## NiPt₇ in Fm3̄m, no. 225, FM ordering
r²SCAN results
DOS near EF (about ±0.4 eV): 1.238 states/eV per atom
spin polarization near the Fermi level: -28.75 %
maximum local spin moment: 1.101 μB

## Ir₃Fe in Pm3̄m, no. 221
BEEF-vdW results
DOS near EF (about ±0.4 eV): 1.080 states/eV per atom
maximum local spin moment: 2.471 μB

## AuCu3-type Al₃Pu, under biaxial strain of +3% in the (001) plane
WC results
DOS near EF (about ±0.4 eV): 1.114 states/eV per atom
maximum local spin moment: 4.971 μB

## Na2CoSe2 in Ibam, spins parallel
r²SCAN results
remark: doubtful: the cell isn't fully relaxed
DOS near EF (about ±0.4 eV): 0.437 states/eV per atom
spin polarization near the Fermi level: -95.12 %
maximum local spin moment: 2.295 μB

## GaNi₂Mg in P4₂/mmc, no. 131
r²SCAN results
DOS near EF (about ±0.4 eV): 0.519 states/eV per atom

## NbTiHf₄N₆ in P3m1, no. 156, +5.4% shear deformation between [0001] and [11̄00]
LAK results
DOS near EF (about ±0.4 eV): 0.325 states/eV per atom

## AlFe₃Y₂ in R3̄m, no. 166
GGA-PBEsol results
DOS near EF (about ±0.4 eV): 0.895 states/eV per atom
maximum local spin moment: 1.681 μB

## Cu₃AsS₄ in Amm2, no. 38
r2SCAN+D4 results
DOS near EF (about ±0.4 eV): 0.501 states/eV per atom